Calculated properties

At the RPBE level, interfacial Ag in Mo(110)/bcc Ta(110) matched in a coincidence cell (one solute atom per 0.63 nm², matched at 9:8 surface cells, rotated by 19.5°, Ta strained by 1.1% and 1.1%) (remark: not checked against measurements; an idealized interface, with no sites tried inside the Ta; an atom of the conductor has entered the other material) shows an E_seg,min (from a bulk Mo substitutional site, negative if bound) of -0.53 eV.
At the hybrid DFT (HSE06) level, W on Hf's site next to a vacancy of O in monoclinic HfO2 (space group P21/c) (charge +2, spin 1, on the O site with 3 Hf at a mean 2.08 Å, about C1 symmetry, nucleus: O with 1 W at 2.00 Å and 2 Hf at 2.12 to 2.14 Å, 2.0 Å from the atom with the most spin) shows a ¹⁷O A-tensor eigenvalue of smallest magnitude of 0.18 MHz, a ¹⁷O principal hyperfine coupling constant (middle by magnitude) of 7.05 MHz, an oxygen-17 hyperfine interaction tensor eigenvalue farthest from zero of -7.37 MHz and a core-polarization contribution to the ¹⁷O isotropic hyperfine coupling constant of 2.81 MHz.
According to transition-state theory on HSE06-D3(BJ)//r2SCAN+rVV10 with a ωB97M-V cluster correction, the reaction O-H* + AlMe3 → O-AlMe2* + CH4 (first ligand exchange) on Si(111), with one OH on each top Si atom (1.15 nm² cell) (remark: r2SCAN+rVV10 missed its lab check on barriers) has a log10 of the number of barrier crossings per second per free site from the gas at 1 Torr and 300 °C of 3.9, a log10 of the number of barrier crossings per second per free site from the gas at 1 Torr and 400 °C of 3.2, a log10(k/s⁻¹) from the adsorbed state at 100 °C of 5.8, a log10(k/s⁻¹) from the adsorbed state at 200 °C of 7.3, a log10(k/s⁻¹) from the adsorbed state at 300 °C of 8.2 and a log10(k/s⁻¹) from the adsorbed state at 400 °C of 8.9.
At the HSE06 on r2SCAN+rVV10 geometries level, antipolar orthorhombic (Pbca) Hf0.5Zr0.5O2 co-doped with 3.12 cat.% Si and 3.12 cat.% Ce (stress-free, one quasi-random Hf15Zr15SiCeO64 cell) (remark: not checked against measurements) shows a highest occupied state relative to that of the ferroelectric Pca2_1 phase (anion alignment) of 0.06 eV and a conduction band minimum relative to that of the polar Pca21 phase (aligned at the anions) of 0.09 eV.
According to binary-encounter-Bethe (BEB) theory on G0W0 levels//ωB97X-D3(BJ), gaseous SH(OEt) (name: ethoxohydridosulfur) (remark: not checked against measurements) has a total electron impact ionisation cross-section at 10 eV of 0.0785 Å², a total electron impact ionisation cross-section at 12 eV of 0.500 Å², a total electron impact ionisation cross-section at 15 eV of 1.55 Å², a total electron impact ionisation cross-section at 20 eV of 4.02 Å², a total electron impact ionisation cross-section at 30 eV of 7.74 Å² and a total electron impact ionisation cross-section at 50 eV of 10.8 Å².
According to BEEF-vdW on rev-vdW-DF2 geometries, an ordered monolayer of the carboxylic acid C5H10O2 (R-COOH → RCOO* + H*, R = butyl, H* on a surface anion) on clean rutile SnO2(110) slab (2.33 molecules per nm², 1 per cell) (remark: this kind of calculation missed its lab check; sensitive to the slab's thickness; such changes were mostly too negative) has a vacuum level shift ΔE_vac on coating, excluding band bending of -1.88 eV.
At the r2SCAN with semicore states level, an O atom (bonded to 2 In and 1 Ga at 1.89 to 2.16 Å) in a-InGaO (In:Ga = 1:1) (defect-free, quenched sample 5) (remark: such values missed their lab check; a learned potential made the glass) shows a ¹⁷O quadrupole coupling constant (C_Q) of 5.80 MHz.
According to RPBE on r2SCAN geometries, the Be_i defect in zirconium diboride (space group P6/mmm, No. 191) (remark: not checked against measurements; may not be converged with the cell's size; it pushes an atom of B off its site) has a solution energy of Be relative to bulk Be of 5.55 eV.
At the DFT (r2SCAN) level, the Ga_P defect in indium(III) phosphide (in its lowest form at each charge) (remark: the spin is unsure) shows a lowest eigenvalue of the elastic dipole tensor in charge state 0 (positive for lattice expansion) of 2.4 eV, an intermediate eigenvalue of the elastic dipole tensor in charge state 0 (positive for lattice expansion) of 2.4 eV and an elastic dipole tensor, max. principal value (q = 0, > 0 for expansion) of 6.4 eV.
According to DFT (PBEsol), Y-substituted polar orthorhombic ZrO2 with Y on 12.5% of cation sites and 3.12% of the O sites vacant to compensate it (clamped to the polar phase's (111) plane at +2% biaxial strain, in its own lowest orientation, one quasi-random Zr28Y4O62 cell) (remark: not checked against measurements; the best-oriented polar phase is strongly distorted) has a pseudocubic lattice parameter, shortest axis of 5.136 Å, an intermediate axis length of the pseudocubic unit cell of 5.169 Å and a largest pseudocubic lattice parameter of 5.303 Å.
At the HSE06 + transition-state theory with a kT/h prefactor level, a regular Al–O bond near the Al2O3/In0.5Ga0.5As(110) interface (1.8 Å into the amorphous Al2O3 from interface 1, the upper (110) face of In0.5Ga0.5As against Al2O3, total charge 0, reaction: Al-O + H2 → Al-H + H-O) (remark: one path at one site in one model; may include a change elsewhere in the stack; not checked against measurements) shows a log10(k_f/s⁻¹) with zero-point energy correction at 125 °C of 3.6 and a log10(k_f/s⁻¹) with zero-point energy correction at 400 °C of 7.6.
At the DFT (r2SCAN) level, an extra W atom in hydrogenated amorphous silicon carbonitride (SiCN:H) with 39% H (charge +2, mean over cells' lowest sites) (remark: this method missed its lab check; the glass is a bond-switching model) shows a distance from W to its nearest neighbor of 1.69 Å.
According to hybrid DFT (HSE06), the Mo_Al defect in rhombohedral lanthanum aluminum oxide has a d_min(Mo–O), q = +3 of 1.89 Å, a displacement of Mo from the lattice site in charge state +3 of 0.00 Å, a d_min(Mo–O), q = +2 of 1.88 Å, a displacement of Mo from the lattice site in charge state +2 of 0.00 Å, a d_min(Mo–O), q = +1 of 1.96 Å and a displacement of Mo from the lattice site in charge state +1 of 0.00 Å.
According to DFT (r2SCAN), V_As near the Al0.25Ga0.75As/GaAs(001) interface, with the Al0.25Ga0.75As pseudomorphic (9.2 Å into the GaAs from interface 1, at a site bonded to 4 Ga) (remark: one site in one model; a metastable level in HSE06; the defect moves or rebonds away from this site; not converged with the cell's size; the same calculation in HSE06 missed its lab check) has a thermodynamic charge-state transition energy (-1/-2) from the valence band top of GaAs of 0.74 eV and a thermodynamic charge-state transition energy (-2/-3) from the valence band top of GaAs of 0.50 eV.
At the ωB97X-D3(BJ) level, the gas-phase reaction ZrCl4 + HBr → ZrBrCl3 + HCl shows a bond length r(Zr–Cl) (reactant 1, reacting bond) of 2.31 Å, a Mayer bond order of the first reactant's reacting zirconium–chlorine bond of 1.12, a Hirshfeld partial charge on the Zr atom of the first reactant of 0.63 e, a length of the reacting H–Br bond in the second reactant of 1.42 Å and a Mayer bond index for the H-Br bond that reacts in the second reactant of 0.99.
At the ωB97X-D3(BJ) level, the transition structure for PtCl4(CO) formation from PtCl2(CO) and Cl2 by gas-phase oxidative addition (singlet path) (remark: spin-contaminated) shows a length of the Cl-Cl bond being cleaved of 2.28 Å, a Mayer bond order of the breaking Cl-Cl bond of 0.69, an interatomic distance of the shorter forming Pt-Cl bond of 2.32 Å, a Mayer bond order of the shorter incipient Pt-Cl bond of 0.60, a platinum–chlorine distance in the longer forming bond of 2.58 Å and a Pt-Cl MBO at the longer forming bond of 0.41.
According to harmonic transition-state theory on RPBE//rev-vdW-DF2, the reaction Mo((CH3)3CN)2(N(CH3)2)2* → Mo(CH3C(CH2)(CH3)N)((CH3)3CN)(N(CH3)2)2* + H* on Mo(321) precovered with 5.4 Si per nm² (1.67 nm² cell) (remark: may be too fast, as any rise to the separated fragments isn't counted) has a log10 of the fraction of gas-phase collisions with the surface that lead to reaction at 300 °C of -23.4.
At the hybrid DFT (HSE06) level, the O_P-Te_P complex in gallium(III) phosphide (charge +1, spin 1/2, about C1 symmetry, nucleus: P with 4 Ga at 2.34 to 2.36 Å, 2.36 Å from the atom with the most spin) (remark: this charge is never the stable one) shows a spin density integrated over the atom's Voronoi cell of 0.052 electrons, a l = 0 projected spin population in the atom's PAW sphere of 0.004 electrons, a local p-channel spin population (PAW-sphere projection) of 0.018 electrons and a N_d↑ − N_d↓ in the atom's PAW sphere of 0.004 electrons.
According to RPBE ΔSCF on r2SCAN+rVV10 geometries, a C atom (in C5O5W; bonded to O and W) of reacted W(CO)6 (split into C5O5W (on Cu) and CO (on Cu)) on pristine copper (100) substrate (coverage 0.99 per nm²) (remark: its lab check passed, but had no case like this; other products may be lower; a charge-transfer final state, so the main line may lie higher) has an E_B(C 1s) (E_F = 0, calibrated to one experimental line) of 285.94 eV.
At the r2SCAN on HSE06 geometries level, the Si_Al-N_i complex in aluminum nitride (charge -1, spin 1/2, about C1 symmetry, nucleus: Al with 4 N at 1.89 to 1.93 Å, 2.7 Å from the atom with the most spin) (remark: this charge is never the stable one) shows a ²⁷Al quadrupolar coupling constant of -1.83 MHz and a spin density integrated over the atom's Voronoi cell of 0.085 electrons.
According to DFT (r2SCAN), the B_Ga-Va_As complex in gallium(III) arsenide (net spin 1 μB at charge 0 and 0 μB at charge -1, in a metastable form at charge 0) (remark: the same atoms are lower as another defect; the pair isn't bound at some charges) has a mass-weighted displacement ΔQ between charge states 0 and -1 of 8.13 amu^½ Å and a maximum atomic displacement between charge states 0 and -1 of 0.70 Å.
According to r2SCAN + Landauer transport, the Σ21 (111) twist grain boundary in fcc Ag (remark: this method missed its lab check) has a resistance–area product (RA) of 0.0889 fΩ m², an average electron reflection coefficient of 7.15 % and a ballistic Landauer conductance per unit area of 0.8043 ×10¹⁵ S/m².
According to HISS, gallium interstitial close to the amorphous Al2O3/amorphous InGaZn4O7 interface (4.6 Å into the amorphous Al2O3 from interface 2, bonded to 4 O at charge +3, bonded to 1 O at charge +1) (remark: one site in one model; a metastable level in HSE06; the same calculation in HSE06 missed its lab check) has a (+2/+1) charge transition level above the a-InGaZn4O7 VBM of 3.00 eV.
At the RPBE//rev-vdW-DF2 level, the reaction Co(acac)3* → Co(acac)2* + acac* on Si-terminated CoSi2(111) precovered with 16.1 Si per nm² (1.49 nm² cell, acac: acetylacetonate) (remark: the barrier may be far too high, as the path may not begin at the reactant's lowest pose; DFT didn't follow the whole path; the reactant is unbound in this method, so this means little) shows a forward activation barrier from the adsorbed reactant of 0.73 eV.